| crystal | symmetry | functional | remark | enthalpy of mixing ΔH_mix from the P-43m end members Zn3CdTe4 and Zn3CdSe4 [meV atom⁻¹] |
|---|---|---|---|---|
| Zn3CdTeSe3 | R3m, rhombohedral | optB88-vdW | doubtful: it includes the strain energy of another functional's geometry | 16.31 |
| Zn3CdTe3Se | R3m, rhombohedral | optB88-vdW | doubtful: it includes the strain energy of another functional's geometry | 15.03 |